When rubidium scandium titanium oxide (RbScTiO$_4$) in I4mm, no. 107 is calculated with BLYP, the energy of formation is -2.89 eV/atom.
We ran DFT (PBEsol) on barium gadolinium silicide (BaGdSi$_4$) in Immm, no. 71 (-1% (010) biaxial strain) and found that its longest distance from Gd to its first shell of neighbours is 3.075 Å and its strain normal to the (010) plane is 0.813 %.
When a free-standing 2D crystal of Ti$_2$S$_2$SeTe (in the Zr$_2$S$_2$SeTe lattice) is calculated with DFT (PBEsol), the electron affinity is 5.16 eV.
We ran r²SCAN+D3(BJ) on tungsten molybdenum selenide (WMoSe$_4$) in P$\bar{6}$m2, no. 187 (-1% (0001) biaxial strain) and found that its mean electron mass is 0.51 m_e.